* α-In₂Se₃-type monolayer of In₂Se₂Te (Se-In-Se-In-Te from the bottom), also polar but AbBaC-stacked, fixed at the polar form's lattice parameter, the polar form having its fourfold metal underneath: r2SCAN meta-GGA (remark: not checked against measurements) energy difference ΔE with respect to the polar phase 7.21 meV per 5-atom cell